Compound & System & Method & Remark & Segregation energy of Be from the film's middle, negative if favorable [eV per Be] \\
\hline
a free-standing (10-10) film of 6 cation layers cut from wurtzite (P63mc) ZnO & 2×1 cell, bare, doped with 1 Be for Zn per 34 Å² cell, dopants in the second cation layer & r²SCAN on r²SCAN+rVV10 geometries & the same calculation in r2SCAN+rVV10 missed its lab check & -0.046 \\
a free-standing (001) film of 6 cation layers cut from polar orthorhombic (Pca21) ZrO2 & polar axis c, 1×2 cell, with 2 × (OH⁻ added on the positive face and H⁺ added on the negative face), doped with 1 Be for Zr and 1 O vacancy per 53 Å² cell, dopants in the outermost cation layer at the polarization's negative face & LDA on r²SCAN+rVV10 geometries & the same calculation in r2SCAN+rVV10 missed its lab check; includes a rearrangement of a face with the dopants in the middle & -1.388 \\